{"formula": "tetragonal ordered LaPd2As1.5Sb0.5", "sg": "P-4m2, #115", "xc": "HSE12s", "theoretical energy band gap [eV]": 0.00}
{"formula": "SrAsP2", "sg": "P-1", "xc": "GW (G₀W₀@r2SCAN)", "theoretical energy band gap [eV]": 1.21}
{"formula": "GeSe2", "sg": "Fdd2", "xc": "HSE06", "theoretical energy band gap [eV]": 2.55, "observed": "GeSe2 (amorphous): optical gap = 2.2 eV (optical absorption)"}
{"formula": "monoclinic Cu2ZnGeTe4", "sg": "C2, #5", "xc": "HSE12s", "theoretical energy band gap [eV]": 0.61}
{"formula": "Hf3InP", "sg": "Cmcm", "case": "+1.6% uniaxial strain along [010]", "xc": "r²SCAN", "theoretical energy band gap [eV]": 0.00}
{"formula": "α-chromium", "case": "+2.25% [001]/[110] shear strain", "xc": "LDA", "theoretical energy band gap [eV]": 0.00, "observed": "unstrained Cr (bcc, Im-3m): band gap = 0 eV (a metal, no gap)"}
{"formula": "cubic TiPdCuIn", "sg": "F-43m, #216", "xc": "M06-SX", "theoretical energy band gap [eV]": 0.00}
{"formula": "orthorhombic ScZr2Au3Al3", "sg": "Amm2, #38", "case": "+2% biaxial (001) strain at constant perpendicular cell length", "xc": "r²SCAN", "theoretical energy band gap [eV]": 0.00}